crystal; space group; method; result
Rh5Ga2As; Pbam; r2SCAN meta-GGA; "arsenic 4s occupation number per atom 1.5; arsenic 4s band centre (filled states only, Fermi level at zero) -12.78 eV; arsenic 4p occupation number per atom 3.2; arsenic 4p band centre (filled states only, Fermi level at zero) -5.41 eV"
ordered Cs2Mg0.5Cd0.5Pb; C2/m; r2SCAN meta-GGA; average electron effective mass 0.50 m_e
Co2Se3; R-3c; r2SCAN meta-GGA; "ε2 at 0.5 eV excluding the intraband (Drude) term 16; ε2 at 0.75 eV excluding the intraband (Drude) term 25; ε2 at 1 eV excluding the intraband (Drude) term 30; ε2 at 1.25 eV excluding the intraband (Drude) term 24; ε2 at 1.5 eV excluding the intraband (Drude) term 20; ε2 at 2 eV excluding the intraband (Drude) term 25"
Cu3AuS2; R-3m; r2SCAN meta-GGA; theoretical density 5.99 g/cm3
RbAgAu2S2; C2/m; r2SCAN+rVV10; "average Bader volume per Rb atom 28.2 Å³; average Bader volume per Ag atom 22.9 Å³; average Bader volume per Au atom 28.2 Å³; average Bader volume per S atom 25.3 Å³"
La3EuHf4O14; R-3m; r2SCAN meta-GGA; saturation magnetisation μ_0M_s 0.23 T
Rb3Tb3ZrS8; R-3m; r2SCAN+rVV10; energy separation between the two highest valence bands 0.00 eV
Ni9InAl2; P4/mmm; r2SCAN meta-GGA; "reflectance at a wavelength of 450 nm 58 %; reflectance at a wavelength of 550 nm 67 %; reflectance at a wavelength of 633 nm 68 %; reflectance at a wavelength of 650 nm 68 %"
KVPS5; C2/m; r2SCAN+rVV10; electron mass parallel to the b-axis 1.7 m_e
FePaV2O8; Cm; r2SCAN+U; total magnetic moment per atom 0.25 μB/atom
Pd9Au2Sb; P4/mmm; r2SCAN meta-GGA; "reflectance at a wavelength of 450 nm 57 %; reflectance at a wavelength of 550 nm 61 %; reflectance at a wavelength of 633 nm 64 %; reflectance at a wavelength of 650 nm 65 %"
Sc12Cu6Sn; Im-3; r2SCAN meta-GGA; "reflectance trough wavelength 400 nm; reflectance at the dip 32 %"
Cr2XeF10; P-1; r2SCAN+U+rVV10; "chromium 3d occupation number per atom 3.7; occupied Cr 3d band centre relative to the VBM -3.54 eV; xenon 5p occupation number per atom 4.6; occupied Xe 5p band centre relative to the VBM -2.64 eV; fluorine 2p occupation number per atom 5.5; occupied F 2p band centre relative to the VBM -3.48 eV"
DyNi2Ge2; I4/mmm; r2SCAN meta-GGA; "ħω_p (intraband, unscreened) 4.97 eV; smallest eigenvalue of the unscreened plasma frequency tensor 4.48 eV; lowest bulk plasmon energy 16.64 eV; localised surface plasmon Q factor (−ε1/ε2) for 633 nm light 0.03; solar absorptance of an opaque sample 44 %; daylight transmittance of a 10 nm film 40 %"
TiC2N6H12F6; C2/m; r2SCAN+rVV10; energy separation between the two highest valence bands 0.16 eV
Ca2RuInN; P4/mmm; r2SCAN meta-GGA; "reflectance at a wavelength of 450 nm 64 %; reflectance at a wavelength of 550 nm 65 %; reflectance at a wavelength of 633 nm 66 %; reflectance at a wavelength of 650 nm 66 %"